Simulation summary

At the r²SCAN level, Ti3MoN2 [Imm2] (-3% biaxial strain in the (100) plane) shows a half-trace of the in-plane stress tensor (compression negative) of -6.719 GPa.